DFT results

When a surface Zr atom (bonded to 6 O, and to Cl of the adsorbate; 1.2 Å below the adsorbate-free surface's top heavy atom) beside reacted SiH2Cl2 (split into SiH2 (on O) and 2 × Cl (on Zr)) on hydroxyl-covered monoclinic ZrO2(-111) with a bridging OH density of 4.5 × 10¹⁴ cm⁻² (coverage 0.75 per nm²) is calculated with r²SCAN+rVV10 (remark: other products may be lower), the length of the shortest zirconium–oxygen bond is 2.06 Å, the max. Zr-O bond distance is 2.49 Å and the substrate–adsorbate bond distance d(Zr–Cl) is 2.60 Å.